Calculated properties

When ordered BeSiAs₀.₅P₁.₅ (C2) is calculated with DFT-PBEsol, the hole eff. mass (directional harmonic avg.) is 0.286 mₑ, the Voigt–Reuss–Hill shear modulus is 67.34 GPa, the modulus of elasticity (Hill average) is 163.1 GPa, the maximum phonon frequency at Γ (simulation cell) is 600.9 1/cm, the ΔE_mix vs. I-42d BeSiP₂ and I-42d BeSiAs₂ is 3.799 meV atom⁻¹ and the polycrystalline Poisson's ratio ν (Hill average) is 0.211.
When Zn₅HgS₃Se₃ (P3m1) is calculated with r²SCAN+D3(BJ), the heat of formation is -0.77 eV/atom.